Ca$_2$Cu$_3$ZnSi$_4$ (P-4m2, no. 115), wavelength: 555, thickness: 10 by PBEsol, for the best-conducting or the mean polarisation (remark: above a zero of ε1 at 1.37 eV that is too damped to count) => energy of the lowest plasmon for the best-conducting or the mean polarisation 15.22 eV